Simulation summary

When a (110)-oriented orthorhombic zirconium tantalum silicide Zr3TaSi2 surface (Fmm2) (d_slab = 11.3 Å) is calculated with rMS-RPBEl (remark: doubtful: it includes the strain energy of another functional's geometry), the surface energy σ is 2.22 J/m2. We ran TASK on the point defect Sn_Sb in cubic Ca3SbBr3 (Pm-3m) (on 1 of 4 sublattice sites) and found that its computed widest band gap in the vicinity of the Fermi level is 2.173 eV and its computed gap between the highest occupied and lowest unoccupied levels is 0.000 eV. We ran PBEsol+DMFT on tetragonal Co-Ni compound Co5Ni4 (I4/mmm) and found that its largest lasting magnetic moment of any d shell in the paramagnetic regime is 0.938 μB and its instantaneous d-shell moment (maximum over sites) is 1.650 μB. When a thin film exposing the (110) face of Ti-Co-Ni-Cu compound TiCoNiCu (thickness ~8 Å, Mo replacing the outermost Cu atoms) is calculated with DFT-PBEsol, the average nearest-neighbor distance ⟨dNN⟩ is 2.413 Å, the geometric thickness (center to center of the outermost atoms) is 6.907 Å and the distance from a substituent to the closest unsubstituted atom of the slab is 2.357 Å. When a (100)-oriented tetragonal lanthanum gold nitride LaAuN surface (P4/nmm) (d_slab = 3.6 Å) is calculated with TM, the electron work function is 2.14 eV. We ran DFT (LDA) on the (100) surface of Ir2PdSi2 (P4/mbm) (7.0 Å film) (remark: doubtful: it includes the strain energy of another functional's geometry) and found that its surface energy σ is 2.44 J/m2. We ran SOGGA on Rh substituting for Co (site 2 of 3) in Co3Pd5Ni2 (P3m1) (11.1% Rh) and found that its mean density of states in a window of roughly ±0.4 eV centred on EF is 1.267 states/eV per atom, its spin polarization near the Fermi level is -55.29 %, its net spin magnetization integrated over the cell is 24.95 μB and its maximum spin magnetic moment on a single atom is 1.988 μB. We ran DFT-r2SCAN on the point defect Nb_Ti in orthorhombic Ti2OF5 (Imm2) (on 1 of 8 sublattice sites) and found that its mean density of states in a window of roughly ±0.4 eV centred on EF is 0.330 states/eV per atom, its spin polarization near the Fermi level is 93.99 %, its net spin magnetization integrated over the cell is 5 μB and its maximum spin magnetic moment on a single atom is 0.615 μB. When hexagonal Bi2Ge3O9 (P63/m) is calculated with r2SCAN+rVV10, the formation energy per atom is -1.69 eV atom⁻¹. When a neutral Zn interstitial in Ba2Zn6Sn3 (P31m) (33-atom cell, from the pure elements) is calculated with AM05 (remark: doubtful: it includes the strain energy of another functional's geometry), the defect formation energy is -0.11 eV. When a (11-20) film of WTi2VC4 (about 8 Å thick, with Ta for the outermost Ti) is calculated with DFT (LDA), the electron work function is 4.40 eV. We ran rev-vdW-DF2 on the neutral point defect V_Pb (site 2 of 4) in monoclinic Pb4Sn4SeTe7 (Cm) (48-site supercell) and found that its computed widest band gap in the vicinity of the Fermi level is 0.506 eV and its computed gap between the highest occupied and lowest unoccupied levels is 0.000 eV.